DFT results

Ba2 F6 Zn1 (I4/mmm), -2% (110) biaxial strain / HSE06 / lattice constant a: 4.141 Å / lattice constant c: 15.88 Å / density: 5.540 g/cm³ / mean distance to the nearest neighbour: 2.260 Å / shortest distance from Zn to its first shell of neighbours: 1.943 Å / longest distance from Zn to its first shell of neighbours: 2.071 Å